Simulation summary

[GGA-PBEsol] TaNbP2 [P4/mmm] (remark: doubtful: it includes the strain energy of another functional's geometry): E_form = -0.6 eV per atom
[SCAN] Hf₃TiN₄ [R-3m]: DOS near EF (about ±0.2 eV) = 0.315 states/eV per atom